DFT results

DFT-HSE06 gives ordered Y3GeTe1.5Se0.5 (C2/m) a theoretical band gap with spin-orbit coupling of 0.00 eV.